First-principles data

HSE06 on r2SCAN geometries run on amorphous InGaZnO4 with a low mass density of 4.75 g cm⁻³, O atom (bonded to 1 In, 2 Ga and 1 Zn; 2.89 Å from the defect) at interstitial H (charge -1; as a hydroxyl; nearest metals Ga at 2.3 Å, Zn at 2.4 Å, In at 2.6 Å, Zn at 2.9 Å and In at 3.0 Å) (remark: such values missed their lab check; a learned potential made the glass; metals trap two of the electrons, and in HSE06 such forms are almost never as stable as charge +1) finished: ¹⁷O C_Q = 3.08 MHz